Computed values

With DFT-r2SCAN, we obtain for LaPtAg2 (Cmcm) a real part of the relative permittivity at 633 nm of -1.6 and a dielectric loss factor ε″ at 633 nm wavelength of 18.
Calculations on triclinic C13H10FNO (P-1) with r2SCAN+rVV10 yield a hole effective mass at 15 degrees from the direction perpendicular to the bc plane of 5.9 m0, a hole effective mass along a direction 13° from [1−11] of 8.5 m0 and a hole effective mass at 7° from the b axis of 49 m0.
Calculations on tetragonal MnAu6Ge (I4/mmm) with DFT-r2SCAN yield an avg. Im ε_inter for λ from 800 to 2500 nm of 43.
With DFT-r2SCAN, we obtain for trigonal Pd2Au7 (P-31m) an unscreened intraband plasma energy of 7.43 eV, a −ε′/ε″ (633 nm) of 0.75, a solar absorptance of an opaque sample of 30 %, a visible transmittance T_vis at a film thickness of 10 nm of 34 %, a spectral width of the indefinite-permittivity range of 0.00 eV and an avg. Im ε_inter for λ from 800 to 2500 nm of 17.
With GW (G₀W₀@r2SCAN), we obtain for orthorhombic CdBeSe2 (Pmc2_1) a computed direct band gap of 2.89 eV, a Z_VBM of 0.79, a quasiparticle weight at the conduction band minimum of 0.81, a computed Eg^SOC of 2.84 eV and a computed min. direct gap (incl. SOC) of 2.84 eV.
Calculations on orthorhombic MnPt5 (Cmmm) with DFT-r2SCAN (remark: metallic, and in good metals electrons carry most of the heat) yield an electronic contribution to the thermal conductivity (WF law, PBEsol, 300 K) of 67 W m-1 K-1, a B/G of 2.82, a compressional wave velocity of 4.32 km s⁻¹, a transverse sound velocity of 2.12 km s⁻¹, an average speed of sound of 2.38 km s⁻¹, a Debye characteristic temperature of 287 K and a minimal lattice thermal conductivity (k_min) of 0.78 W m-1 K-1.
With r2SCAN+U+rVV10 shifted to the HSE06 gap, we obtain for orthorhombic BaMnO2I (Cmcm) a refractive index along the a axis at 589 nm of 2.02, an index of refraction along b at a wavelength of 589 nm of 1.93 and a refractive index nc at 589 nm of 2.08.
Calculations on cubic La4IrGa12 (Im-3m) with DFT-r2SCAN yield an imaginary part of the interband dielectric function at 3 eV of 14 and an imaginary part of the interband dielectric function at 5 eV of 9.3.
With DFT-r2SCAN, we obtain for hexagonal Hf6PdSn2 (P-62m) (remark: metallic, and in good metals electrons carry most of the heat) a B/G of 2.09, a compressional wave velocity of 4.16 km s⁻¹, a transverse sound velocity of 2.25 km s⁻¹, an average speed of sound of 2.51 km s⁻¹, a Debye characteristic temperature of 270 K and a minimal lattice thermal conductivity (k_min) of 0.63 W m-1 K-1.
With DFT-r2SCAN, we obtain for TbDy(PO4)2 (I-4m2) an n-type DOS effective mass of 4.0 m0, a Nc at 300 K of 2e+20 cm^-3, an energy separation to the next conduction band of 0.06 eV, a hole effective mass of 3.1 m0, a hole density-of-states effective mass of 4.3 m0 and a valence-band effective DOS at 300 K of 2.2e+20 cm^-3.
With r2SCAN+rVV10, we obtain for triclinic C11H11NO6 (P-1) a principal EFG component Vzz at the N site of -4.59 ×10²¹ V/m², an electric field gradient asymmetry η at the nitrogen nucleus of 0.23, a magnitude of the N quadrupole coupling constant of 2.27 MHz and a highest-frequency N NQR line of 1.83 MHz.
With DFT-r2SCAN, we obtain for orthorhombic Ce3ReN6 (Cmc2_1) a spin contribution to the total magnetic moment with SOC of 0.96 μB per formula unit.